Simulation summary

At the r²SCAN with semicore states level, an O atom (bonded to 2 Ga and 1 Zn at 1.87 to 2.07 Å) in amorphous InGaZnO4 of low density (5.24 g/cm³) (defect-free, quenched sample 5) (remark: such values missed their lab check; a learned potential made the glass) shows a ¹⁷O quadrupolar coupling constant C_Q of 4.84 MHz.